When a C atom (in C2H3O; bonded to O and C, and to 3 Ti of the surface) of reacted acetic acid (split into C2H3O (on Ti) and OH (on Ti)) on bare Ti(0001) (coverage 0.84 per nm²) is calculated with r2SCAN on r2SCAN+rVV10 geometries (remark: other products may be lower), the ground-state Bader charge of C is -0.33 e, the atoms-in-molecules (AIM) charge on C with the core vacancy present and its charge counted is -0.79 e and the change in adsorbate Bader electron population from the ground state to the core-hole state (overestimates electron transfer) is 0.78.

When a C atom (bonded to 3 H and N; one of 3 alike) of intact adsorbed NMe3 on clean m-ZrO$_{2}$(-111) (surface coverage 0.75 nm⁻²) is calculated with r2SCAN on r2SCAN+rVV10 geometries, the ground-state Bader charge of C is 0.27 e, the atoms-in-molecules (AIM) charge on C with the core vacancy present and its charge counted is -0.81 e, the change in adsorbate Bader electron population from the ground state to the core-hole state (overestimates electron transfer) is 0.14 and the highest minus lowest initial-state C 1s core-level shift (CLS) among like atoms is 0.29 eV.

When C at the O position next to a K interstitial defect in α-quartz silica in P3$_{2}$21 (charge -1, atom: C with 3 Si at 1.75 to 1.76 Å, part of the defect) is calculated with r2SCAN, the ground-state Bader charge of C is -2.73 e.

We ran r2SCAN on r2SCAN+rVV10 geometries on a C atom (bonded to 2 H, C and S) of intact adsorbed BuSH on clean Ge(100)-p(2×2) surface with asymmetric dimers (surface coverage 0.78 nm⁻²) and found that its ground-state Bader charge of C is -0.17 e.